* reaction Ti(N(CH3)2)3(Cp)* → Ti(N(CH3)2)2(Cp)* + N(CH3)2* on Si/Ti-terminated C54-TiSi2(131) (axes a < b < c): optB88-vdW//rev-vdW-DF2 (remark: this method puts whole depositions too far uphill; an adsorbate's ring lies on the surface, and has nearly left its metal) energy of reaction with all species adsorbed separately -2.16 eV
* amorphous Si2N2O, reaction Si-N + CH3OH → Si-OCH3 + H-N of one molecule with one Si-N bond, at one 1.72 Å bond picked for a low transition state, with the attacked Si bonded to 1 O and 3 N, and the leaving N to 3 Si at angles of 87° and 122° to the bond: r2SCAN+rVV10 (remark: this method missed its lab check on reaction energies; a learned potential made the glass; the attacked bond doesn't fully break) energy of the product minus that of the free molecule plus the empty glass 0.19 eV
* the reaction CoH* → Co* + H* on Co/Si-terminated CoSi2(110): rev-vdW-DF2 (remark: this method puts whole depositions too far uphill) energy of reaction with all species adsorbed separately -0.13 eV
* the reaction SiH3Cl* → SiH3* + Cl* on Ni/Si-terminated NiSi(111) precovered with 8.6 CO per nm², 1.16 nm² cell: rev-vdW-DF2 (remark: not checked against measurements; the surface itself rearranges; the layer rearranges into a higher form than its reference, and a lower one may exist) energy of reaction with all species adsorbed separately -0.41 eV
* α-quartz SiO2(0001) surface with 9.7 geminal OH groups per nm², etch step (*O)SiF3 + F2(g) → *OF + SiF4(g) (F2 breaking the last Si-O back bond; once the site has reacted with 1 HF), 1.44 nm² slab model: rev-vdW-DF2//r2SCAN+rVV10 (remark: not checked against measurements) E(separated products) − E(separated reactants) -0.98 eV
* the reaction HCOOH* → HCO* + OH* on Ru(0001) precovered with 1.3 dmpd per nm², 1.59 nm² cell, dmpd: 2,4-dimethylpentadienyl: optB88-vdW//rev-vdW-DF2 (remark: not checked against measurements; an adsorbed state may be short-lived) energy of reaction with all species adsorbed separately -0.45 eV
* reaction SiH3CH3* → CH3* + SiH3* on Co/Si-terminated CoSi(100) precovered with 1.9 (EtCp) per nm², lateral cell area: 1.56 nm²: rev-vdW-DF2 (remark: not checked against measurements; it may split as it lands) energy of reaction with all species adsorbed separately -0.17 eV
* HCOOH* dissociation to CHOH* + O* on Cl/Mo(321) with 7.2 Cl atoms/nm², lateral cell area: 1.11 nm²: r2SCAN+rVV10//rev-vdW-DF2 (remark: not checked against measurements; the layer rearranges into a higher form than its reference, and a lower one may exist) energy of reaction with all species adsorbed separately -1.00 eV
* hydroxylated anatase TiO2(001), with 4.7 terminal OH per nm², reaction O-H* + O-TiF3* → (O)2TiF2* + HF (later ligand exchange; following O-H* + TiF4 → O-TiF3* + HF; the grafted Ti is bonded to one O and one OH of the surface), 1.28 nm² cell: ωB97M-V//r2SCAN+rVV10 (remark: not checked against measurements) overall reaction energy, products separated 0.78 eV, reaction energy ΔE before by-product desorption, products adsorbed 0.44 eV, desorption energy E_des (gaseous product) 0.34 eV
* elementary step Al(CH2CHCH2)* → CH2CHCH2* + Al* on an Al-terminated Ni2Al3(10-11) slab: r2SCAN+rVV10//rev-vdW-DF2 (remark: this method puts whole depositions too far uphill) energy of reaction with all species adsorbed separately -0.66 eV
* bare diamond(100), with symmetric dimers (2×1), etch step O3(g) → O (on 1 C) + O2 (on 1 C) (O3 breaking its O-O bond), A = 1.01 nm² per surface cell: HSE06-D3(BJ)//r2SCAN+rVV10 (remark: not checked against measurements; its electronic state is in doubt; r2SCAN+rVV10's magnetism here may be an artefact) energy of reaction, separated reactants to product -4.52 eV
* H/Si(110) at a coverage of one H on every top-layer Si atom, etch step (*Si)(*SiH)2SiH + F2(g) → (*Si)(*SiH)2SiF + HF(g) (F2 replacing H), 1.25 nm² slab model: rev-vdW-DF2//r2SCAN+rVV10 (remark: not checked against measurements; the molecule's second half may instead land elsewhere or escape) energy of reaction from infinitely separated reactants to surface-bound products prior to desorption -6.51 eV, desorption energy E_des of the volatile product 0.11 eV
* five-coordinate site of α-AlF3(01-12), ligand transfer F* + GaCl3 → Cl* + GaFCl2, which hands Cl to a top Al atom (originally bonded to 5 F), A = 1.92 nm² per surface cell: ωB97M-V//r2SCAN+rVV10 (remark: not checked against measurements; the ligand ends on another atom) reaction energy from the most strongly bound state found to the separated products 2.67 eV
* reaction Ni(tmeda)Cl2* → Ni(CH3N(CH2)CH2CH2N(CH3)CH3)Cl2* + H* on Al/Ni-terminated NiAl(110), tmeda: tetramethylethylenediamine: optB88-vdW//rev-vdW-DF2 (remark: this method puts whole depositions too far uphill) energy of reaction with all species adsorbed separately -0.28 eV
* conversion of the ring species cyclo[CH2CH2CH2CHCH]* to cyclo[CH2CH2CHCHCH]* with release of H* onto Rh(100): RPBE//rev-vdW-DF2 (remark: not checked against measurements) energy of reaction with all species adsorbed separately -0.17 eV
* amorphous Hf2Si2O5N2, reaction Si-N + H2 → Si-H + H-N of one molecule with one Si-N bond, at one 1.68 Å bond picked for a low transition state, with the attacked Si bonded to 2 O and 2 N, and the leaving N to 2 Si and 1 Hf at angles of 121° and 128° to the bond: rev-vdW-DF2 on r2SCAN+rVV10 geometries (remark: the same calculation in r2SCAN+rVV10 missed its lab check on reaction energies; a learned potential made the glass; other bonds change too; the search is unsure in glasses with a metal; the attacked bond doesn't fully break) energy of the product minus that of the free molecule plus the empty glass 0.40 eV
* the reaction Al(CH3O)I* → AlI* + CH3O* on Al-terminated D023-ZrAl3(110): r2SCAN+rVV10//rev-vdW-DF2 (remark: this method puts whole depositions too far uphill) energy of reaction with all species adsorbed separately 0.24 eV
* bare Cu(111), reaction C5H5* → C5H4* + H* (ligand's decomposition on a metal; following CpH → C5H5* + H), 0.88 nm² cell: rev-vdW-DF2//r2SCAN+rVV10 (remark: not checked against measurements) E_rxn 1.15 eV
* surface reaction SiH2I2_ad → SiH2I_ad + I_ad on Si-terminated MoSi2(112) (tetragonal phase) in the presence of 14.5 coadsorbed F per nm², lateral cell area: 1.24 nm²: RPBE//rev-vdW-DF2 (remark: not checked against measurements; the surface itself rearranges; an adsorbed state may be short-lived; the layer rearranges into a higher form than its reference, and a lower one may exist; the layer has a lower arrangement that the search missed; may include a further rebuilding of the surface) energy of reaction with all species adsorbed separately 1.50 eV
* the reaction (Cp)* → cyclo[CCHCHCHCH]* + H* on Si/Ti-terminated Ti5Si3(0001): r2SCAN+rVV10//rev-vdW-DF2 (remark: not checked against measurements; run without spin, with rev-vdW-DF2's change with spin added; the program warned about an electronic state) energy of reaction with all species adsorbed separately -1.01 eV
* reaction TaHCp2(NH)* → TaHCp2* + NH* on N-terminated ε-TaN(10-11): optB88-vdW//rev-vdW-DF2 (remark: this method puts whole depositions too far uphill; an adsorbate's ring lies on the surface, and has nearly left its metal) energy of reaction with all species adsorbed separately -0.43 eV
* reaction H2* + I* → HI* + H* on Si-terminated ZrSi2(021) (axes c < a < b): RPBE//rev-vdW-DF2 (remark: not checked against measurements) energy of reaction with all species adsorbed separately 0.91 eV
* reaction [CH3][N]1[SiH]2[N]([CH3])[C]12[CH3]* → cyclo[C(CH3)(NCH3)N(CH3)SiH]* on Co(0001): r2SCAN+rVV10//rev-vdW-DF2 (remark: not checked against measurements) energy of reaction with all species adsorbed separately 1.07 eV
* H/Ge(111) at a coverage of one H on every top-layer Ge atom, etch step (*Ge)SiH2(OH) → *GeH + SiH(OH)(g) (SiH(OH) leaving), 1.25 nm² slab model: HSE06-D3(BJ)//r2SCAN+rVV10 with a CCSD(T) cluster correction (remark: r2SCAN+rVV10 missed its lab check on desorption) ΔE for the reaction giving separated products 2.42 eV